| Formula | Space group | Method | Remark | Result |
|---|---|---|---|---|
| C8H6Cd2I4N4 | P21/c, no. 14 | r2SCAN+rVV10 | - | conduction-band mass along the layers 11 m₀; electron density-of-states effective mass 9.3 m₀; CB effective density of states at 300 K 7.2e+20 cm⁻³; splitting between the lowest and second-lowest conduction bands 0.00 eV; effective hole mass 4.3 m₀; in-plane hole effective mass 3.0 m₀ |
| SmFeB4 | Pbam | DFT-r2SCAN | - | PDOS(EF) of samarium 5d orbitals per eV per atom of Sm 0.17; PDOS(EF) of iron 3d orbitals per eV per atom of Fe 0.67; PDOS(EF) of boron 2p orbitals per eV per atom of B 0.092 |
| Cu8GeSe6 | Cc, no. 9 | DFT-r2SCAN | - | mean Cu Bader volume 13.9 Å3; mean Ge Bader volume 14.9 Å3; mean Se Bader volume 25.0 Å3 |
| SnSiO3 | R-3 | DFT-HSE06 | - | theoretical minimum direct band gap 3.90 eV; theoretical SOC-corrected band gap 2.34 eV; theoretical minimum vertical band gap in the presence of SOC 3.89 eV |
| BaMg5Bi4 | P-3m1, no. 164 | r2SCAN+rVV10 | - | bulk modulus 39 GPa |
| Zn3Fe4Mo6O24 | P-1, no. 2 | r2SCAN+U | - | shear modulus μ 23.3 GPa; Young modulus 61.5 GPa; Poisson ratio 0.32; ρ 4.46 g/cm³; bulk modulus of elasticity 47.1 GPa; universal anisotropy index (5G_V/GR + KV/KR − 6) 1.4 |
| Hf4ZrCu | P4/mmm, no. 123 | DFT-r2SCAN | - | theoretical VBM–CBM gap 0.0 eV |
| ZrCrPt6 | P4/mmm, no. 123 | DFT-r2SCAN | - | Cr quadrupolar coupling constant CQ (absolute value) 7.40 MHz; highest Cr NQR frequency 3.70 MHz |
| Ca3IrO6 | R-3, no. 148 | DFT-r2SCAN | - | shear modulus μ 47.5 GPa; Young modulus 125 GPa; Poisson ratio 0.32; ρ 4.91 g/cm³; bulk modulus of elasticity 115 GPa; universal anisotropy index (5G_V/GR + KV/KR − 6) 0.24 |
| ScIr2Si2 | I4/mmm, no. 139 | DFT-r2SCAN | metallic, and in good metals electrons carry most of the heat | ratio of bulk to shear moduli (K/G) 1.97; vl 5.71 km/s; shear wave velocity 3.14 km/s; Debye velocity 3.50 km/s; Debye temp. 417 K; minimum lattice contribution to the thermal conductivity 1.1 W m-1 K-1 |
| Ag2MgMnO4 | P2/m, no. 10 | r2SCAN+U shifted to the HSE06 gap | - | n(589 nm) at 7° from c 2.81; refractive index at 589 nm nearly normal to the bc plane 2.91; b-axis refractive index at 589 nm 3.02 |
| Fe5V(PO4)6 | P1, no. 1 | r2SCAN+U | - | formation enthalpy -2.2 eV per atom |